DFT results

Compound	Space group	System	Method	Result
Tm11Ce4S22 (100)	C2/m, #12	outermost layer S, subsurface Tm and S and, on the other side, outermost layer S, subsurface Tm	r2SCAN meta-GGA	average surface energy of the two slab faces 0.89 J/m2; isotropic part of the mean tensile surface stress -0.2 N/m
Nb4VS8	P63/mmc	(10-11) surface, ending in half a plane of S over V, 2 S, 2 S and 4 Nb and, on the other side, ending in half a plane of S over 2 S and 4 Nb	r2SCAN meta-GGA	average surface energy of the two slab faces 1.09 J/m2; isotropic part of the mean tensile surface stress 1.0 N/m
Al20V2Gd (110)	Fd-3m, #227	outermost layer 4.5 Al (out of 5 Al), subsurface 2 Al and, on the other side, outermost layer 0.5 Al (out of 5 Al), subsurface GdVAl5, 5 Al, 2 Al, VAl, 2 Al, 5 Al, GdVAl5, 5 Al and 2 Al	r2SCAN meta-GGA	average surface energy of the two slab faces 1.32 J/m2; isotropic part of the mean tensile surface stress 1.3 N/m
AlCo6Fe5 (001)	Immm, #71	outermost layer Fe2Co2, subsurface Fe2Co2 and, on the other side, outermost layer FeCo2Al, subsurface Fe2Co2	r2SCAN meta-GGA	average surface energy of the two slab faces 2.56 J/m2; isotropic part of the mean tensile surface stress 2.3 N/m
HfTiCu2Si4	P4mm	(100) surface, ending in TiCuSi2 over HfCuSi2 and, on the other side, ending in HfCuSi2 over TiCuSi2	r2SCAN meta-GGA	average surface energy of the two slab faces 2.12 J/m2; isotropic part of the mean tensile surface stress 1.4 N/m
Zr5Ni4Al	P4/m	(100) surface, ending in Zr over Ni and, on the other side, ending in Ni over Zr	r2SCAN meta-GGA	average surface energy of the two slab faces 2.13 J/m2; isotropic part of the mean tensile surface stress 1.7 N/m
La3SbO7 (001)	Cmcm, #63	outermost layer La2O3, subsurface 2 O and, on the other side, outermost layer 2 O, subsurface LaSb	r2SCAN meta-GGA	average surface energy of the two slab faces 1.09 J/m2; empty surface state depth below EC 0.19 eV; isotropic part of the mean tensile surface stress 0.2 N/m
Ir2Mn (20-1)	Cm, #8	outermost layer Mn2Ir, subsurface 3 Ir and, on the other side, outermost layer 3 Ir, subsurface Mn2Ir	r2SCAN meta-GGA	average surface energy of the two slab faces 2.22 J/m2; isotropic part of the mean tensile surface stress 3.8 N/m